Computed values

Calculations on the (100) facet of HfNi<sub>4</sub>W (C2/m) (7.8-Å-thick slab) with DFT-PBEsol yield a surface energy of 2.62 J m-2.
With DFT (LDA), we obtain for the (010) facet of ordered Ta<sub>0.5</sub>Nb<sub>0.5</sub>As<sub>0.5</sub>P<sub>0.5</sub> (Imm2) (10.3-Å-thick slab) (remark: doubtful: it includes the strain energy of another functional's geometry) a surface energy of 2.90 J m-2.
With revPBE+D3, we obtain for the (100) facet of As<sub>2</sub>GaIn<sub>2</sub>P (I-4m2) (8.4-Å-thick slab) (remark: doubtful: it includes the strain energy of another functional's geometry) a surface energy of 0.71 J m-2.
With DFT-PBEsol, we obtain for the (010) facet of ordered W<sub>0.5</sub>Mo<sub>0.5</sub>Ge<sub>0.5</sub>Si<sub>1.5</sub> (Amm2) (6.8-Å-thick slab) a surface energy of 2.33 J m-2.
Calculations on the (11-20) facet of ordered Cd<sub>0.5</sub>Zn<sub>0.5</sub>Se (P3m1) (6.2-Å-thick slab) with vdW-DF2 yield a surface energy of 0.34 J m-2.
With DFT-PBEsol, we obtain for the (0001) facet of Ru (8.5-Å-thick slab) a surface energy of 3.06 J m-2.
Calculations on the (11-20) surface of Co3Ge2 (P-6m2) (7.9 Å film) with MACE-MPA-0 (machine-learned potential) yield a surface energy of 1.45 J m-2.
With DFT-PBE, we obtain for the (11-20) facet of HfN<sub>3</sub>TiV (P3m1) (6.1-Å-thick slab) (remark: doubtful) a surface energy of 2.31 J m-2.